Computed values

NiAs-type platinum monobismuthide, (10-10) surface plane by r2SCAN (remark: on (10−10), nearest to Bi and Pt) => activation barrier Ea for dissociative adsorption of H2S(g) calculated with the r2SCAN functional 0.09 eV, ΔE‡_diss(H2S*, r²SCAN) 0.32 eV, r2SCAN transition-state energy for H2S dissociation 0.09 eV, adsorption energy ΔE_ads of H2S dissociated into neighboring fragments, calculated with r2SCAN -0.44 eV
Sr3Cu2Mo4O16 in P-1, (001) surface plane by r2SCAN (remark: on (001), with the saddle 0.50 eV below the gas) => activation barrier Ea for dissociative adsorption of H2S(g) calculated with the r2SCAN functional 0.00 eV
L12 Ni3Sn in Pm-3m, (111) surface plane by the study of a molecule's splitting in DFT (r²SCAN, on a path from the gas that only a learned potential relaxed) (remark: on (111)) => activation barrier Ea for dissociative adsorption of H2S(g) calculated with the r2SCAN functional 0.00 eV
Mn3Pd6Pb in C2/m, (001) surface plane by r2SCAN (remark: on (001), next to Pd) => activation barrier Ea for dissociative adsorption of H2S(g) calculated with the r2SCAN functional 0.03 eV, ΔE‡_diss(H2S*, r²SCAN) 0.31 eV, r2SCAN transition-state energy for H2S dissociation 0.03 eV, adsorption energy ΔE_ads of H2S dissociated into neighboring fragments, calculated with r2SCAN -0.72 eV
Mg5Pd6Bi in P4/mmm, (001) surface by r2SCAN (remark: on (001), next to Pd) => activation barrier Ea for dissociative adsorption of H2S(g) calculated with the r2SCAN functional 0.30 eV, ΔE‡_diss(H2S*, r²SCAN) 0.48 eV, r2SCAN transition-state energy for H2S dissociation 0.3 eV
Pd5RhTe4 in C2, (110) surface plane by the study of a molecule's splitting in DFT (r²SCAN, on a path from the gas that only a learned potential relaxed) (remark: on the PdRhTe2 side of (110)) => activation barrier Ea for dissociative adsorption of H2S(g) calculated with the r2SCAN functional 0.00 eV
Mg5RhPd5Pb in I-4m2, (116) surface plane by r2SCAN (remark: on (116), with the saddle 0.60 eV below the gas) => activation barrier Ea for dissociative adsorption of H2S(g) calculated with the r2SCAN functional 0.00 eV
L12 MnPt3 in Pm-3m, (111) surface plane by r2SCAN (remark: on (111), with the saddle 0.65 eV below the gas) => activation barrier Ea for dissociative adsorption of H2S(g) calculated with the r2SCAN functional 0.00 eV